DFT results

1. AlNiNd (10-10) in P-62m, No. 189, ISPIN = 1: DFT (r2SCAN) surface energy per unit area 1.4 J/m2
2. PbBe6Ge5P12 in C2, No. 5: DFT (r2SCAN) ρ 3.83 g/cm^3, energy above the convex hull of competing phases 45 meV atom⁻¹, cohesion energy 3.86 eV atom⁻¹
3. In7Te10 in R32: HSE06+D3 calculated smallest direct gap 1.76 eV, calculated band gap including spin-orbit coupling 1.52 eV, ρ 5.98 g/cm^3, energy above the convex hull of competing phases 5 meV atom⁻¹
4. Mo3Ca2O8 in P6_3mc, No. 186: DFT (r2SCAN) magnetization M 0.0 μB/atom
5. Cd2Rh3P in P4_132, No. 213: DFT (r2SCAN) magnetization M 0.0 μB/atom
6. HfTeCl3 in P2/c, No. 13: DFT (r2SCAN) magnetization M 0.0 μB/atom
7. Sc3FeC4 in Immm, (001) surface, slab: large: RPBE ΔE_H (RPBE) -0.65 eV
8. K10H(CH3)(CN2)4 in P-1: r²SCAN+rVV10 bulk modulus B_0 30 GPa
9. HfSi in Cmcm, (111) surface: DFT (r2SCAN) non-dissociative NH3 adsorption energy with the r2SCAN functional -1.09 eV
10. NiY3 in Pnma, No. 62: DFT (r2SCAN) average volume per atom 27 Å3/atom
11. HfSi2N4 in R-3m, No. 166: DFT (r2SCAN) ρ 6.17 g/cm^3, energy above the convex hull of competing phases 221 meV atom⁻¹, cohesion energy 6.24 eV atom⁻¹
12. RbSc3O5 in Cmcm: DFT (r2SCAN) magnetization M 0.0 μB/atom
13. Na2SrGeSb2P6O24 in R3, No. 146: DFT (r2SCAN) bulk modulus B_0 77 GPa
14. Sc2Y4O9 (20-1) in C2/m, No. 12: G₀W₀@r²SCAN, with the vacuum from r²SCAN ionisation energy of the most stable surface (G₀W₀) 7.89 eV, G0W0 electron affinity of the most stable surface 1.77 eV
15. HgZn2O3 in Fdd2: DFT (r2SCAN) ρ 7.81 g/cm^3, energy above the convex hull of competing phases 82 meV atom⁻¹, cohesion energy 3.13 eV atom⁻¹
16. VSr3O5 in P42_12, No. 90: DFT (r2SCAN) (remark: the magnetic order is undecided) maximum local moment m_max 0.67 Bohr magnetons, magnetisation μ_0M 0.08 T, E(lowest non-FM order) − E(FM) 0.0 meV per magnetic atom
17. CdCa3SrO5 in Cm, No. 8: DFT (r2SCAN) elastic shear modulus 66 GPa, Young's modulus of elasticity 165 GPa
18. Os12CsSi10As2 in P4/mmm, No. 123: DFT (r2SCAN) weighted surface energy of the Wulff shape 0.68 J/m2, fraction of the Wulff shape covered by the predominant {hkl} family 74 %, degree of flatness of the equilibrium particle shape 5.66, elongation of the crystal's equilibrium form 1, sphericity Ψ of the equilibrium particle shape 0.58, 5 nm particle formation energy -0.163 eV atom⁻¹
19. Bi3NaO3SICl in Pmma, No. 51: r²SCAN+rVV10 magnetization M 0.0 μB/atom
20. Zr3ScC3 in Cm, No. 8: r²SCAN+rVV10 ΔE_f -0.9 eV atom⁻¹
21. Bi3SbS6 in R-3m, No. 166: r²SCAN+rVV10 ΔE_f -0.4 eV atom⁻¹
22. Sc3LaSe6 in P2_1/m, No. 11, neutral Sc-site vacancy: DFT (r2SCAN) ΔM_tot per vacancy 0.00 Bohr magnetons
23. Ta3NaN4 in P-3m1, No. 164: DFT (r2SCAN) magnetization M 0.0 μB/atom
24. Rh2Sc4Sr3Ba2Si2O10 in I4/mmm, No. 139: DFT-PBEsol surface energy for the energetically favored orientation and termination 0.25 J/m2, work function of the most stable termination of the lowest-energy surface 3.31 eV
25. Ti5Si3C (11-22) in P6_3/mcm, No. 193: DFT (r2SCAN) WF 3.8 eV
26. δ-tungsten monocarbide: DFT (r2SCAN) elastic shear modulus 296 GPa, Young's modulus of elasticity 715 GPa; vs observed: shear modulus 270 GPa (298 K), Young's modulus 720 GPa (hexagonal)
27. Sn5GeO12 in Pmmm, No. 47: r²SCAN+rVV10 (remark: the crystal is unstable) O2 release energy 4.92 eV per molecule
28. Sr4LiSbS3 in P6_3/mmc, No. 194: hybrid DFT (HSE06) calculated smallest direct gap 2.05 eV, calculated band gap including spin-orbit coupling 1.11 eV
29. Na3C2As in P-3m1, No. 164: DFT (r2SCAN) magnetization M 0.0 μB/atom
30. GaB6 in C2/m: DFT (r2SCAN) magnetization M 0.0 μB/atom
31. Li12HgCd5S12 in Cmm2: DD-r²SCANH with spin-orbit coupling calculated VBM–CBM gap 3.5 eV
32. thallium metaniobate (TlNbO3) in P1, No. 1: hybrid DFT (HSE06) calculated smallest direct gap 1.98 eV